Computed values

HSE06 + spin-orbit coupling predicts that electrons in Sr2Sb2O2S3 (C2/m) has a thermopower at 900 K for a doping level of 1e+18 cm⁻³ of -649 μV/K, a thermopower at 900 K for a doping level of 1e+19 cm⁻³ of -451 μV/K, a thermopower at 900 K for a doping level of 1e+20 cm⁻³ of -259 μV/K and a thermopower at 900 K for a doping level of 1e+21 cm⁻³ of -93 μV/K.
r2SCAN + spin-orbit coupling gives electron carriers in Cs$_{2}$Hg$_{3}$Sn$_{2}$S$_{8}$ (P$\bar{1}$, no. 2) a thermopower at 900 K for a doping level of 1e+18 cm⁻³ of -511 μV/K, a thermopower at 900 K for a doping level of 1e+19 cm⁻³ of -316 μV/K and a thermopower at 900 K for a doping level of 1e+20 cm⁻³ of -143 μV/K.
r2SCAN + spin-orbit coupling predicts that electron carriers in MgHfPd$_{2}$Bi$_{2}$ (I$\bar{4}$2d, no. 122) (remark: The undoped crystal's own electrons and holes change the coefficient by 10 μV/K or more up to 10¹⁹ per cm³ at 300 K, up to 10²⁰ at 600 K and up to 10²⁰ at 900 K, and the second set's often at heavier doping and lower temperature too. Those values, of which some even have their sign reversed, hang on the overlap, and on giving electrons and holes the same relaxation time. HSE06 gives these bands no gap) has a thermopower at 900 K for a doping level of 1e+18 cm⁻³ of 20 μV/K, a thermopower at 900 K for a doping level of 1e+19 cm⁻³ of 13 μV/K, a thermopower at 900 K for a doping level of 1e+20 cm⁻³ of -61 μV/K and a thermopower at 900 K for a doping level of 1e+21 cm⁻³ of -125 μV/K.
DFT-HSE06 gives holes in LiTbO$_{2}$ (Pnma, no. 62) a thermopower at 900 K for a doping level of 1e+18 cm⁻³ of 893 μV/K, a thermopower at 900 K for a doping level of 1e+19 cm⁻³ of 695 μV/K, a thermopower at 900 K for a doping level of 1e+20 cm⁻³ of 496 μV/K and a thermopower at 900 K for a doping level of 1e+21 cm⁻³ of 298 μV/K.